Simulation summary

monoclinic Ca4PdIn (C2/c, #15) / DFT (r2SCAN) / interband ε2 (3 eV): 3.0 / interband ε2 (5 eV): 3.7
monoclinic C4H2CdN2O2 (C2/c, #15) / r2SCAN+rVV10 / elastic constant (C46): -8.9 GPa
orthorhombic YbCoGe2 (Cmcm, #63) / DFT (r2SCAN) / electrons per atom (filled shells, Yb 5d): 2.0 / band centre from the Fermi level (filled shells, Yb 5d): -4.03 eV / electrons per atom (filled shells, Yb 4f): 13.7 / band centre from the Fermi level (filled shells, Yb 4f): -0.35 eV / electrons per atom (filled shells, Co 3d): 8.0 / band centre from the Fermi level (filled shells, Co 3d): -1.58 eV
tetragonal ScCu2Zn2 (I4/mmm, #139) / DFT (r2SCAN) / volume: 15.3 Å³/atom
monoclinic Cm5Re2O12 (C2/m, #12) / DFT (r2SCAN) / energy above hull: 6 meV/atom / cohesive energy: 6.54 eV/atom / density: 11.12 g/cm³ / net moment: 0.00 μB per formula unit / formation energy with spin-orbit coupling: -2.934 eV/atom
cubic CaPt4Tl (F-43m, #216) / DFT (r2SCAN) / field gradient Vzz (Ca): 0.00 ×10²¹ V/m² / field gradient Vzz (Tl): 0.00 ×10²¹ V/m²
PbZr2O2 (I4/mmm) / DFT (r2SCAN) / states at Fermi level with spin-orbit coupling: 0.49 per eV per atom
tetragonal Pd5AuP (P4/mmm, #123) / DFT (r2SCAN) / shear modulus: 50.3 GPa / Young's modulus: 138 GPa / Poisson ratio: 0.37 / density: 11.7 g/cm³ / hydrostatic bulk modulus: 173 GPa / universal anisotropy index: 0.81